{"formula": "bare Mo(110)", "case": "Ru atom (bonded to 4 O) of intact adsorbed RuO4, coverage 0.89 per nm²", "xc": "PBEsol ΔSCF on r2SCAN+rVV10 geometries", "remark": "not checked against measurements; partly dissociated, with a bond stretched by over 18%; at best metastable, as a reacted form is lower; less sure for a transition metal in a compound", "Ru 3d5/2 binding energy shift relative to Ru bonded to 4 O in gas-phase RuO4, with the work function of the adsorbate-free surface added [eV]": -9.37}
{"formula": "breaking of the Si-N bond in a cluster model of SiCN, Si(NH2)3-NHSi(CH3)3, on reaction with HF2⁻ in the aqueous phase", "case": "3 extra explicit H2O, [etchant] = 1 M, associative pathway", "xc": "ωB97M-V/C-PCM//B3LYP-D4", "remark": "this method missed its lab check; in ωB97M-V/SMD it lies below a neighboring minimum, so is no barrier from that side", "ΔG‡(TS2, H transfer) measured from the separated reactants at 25 °C [kJ mol⁻¹]": 35.1}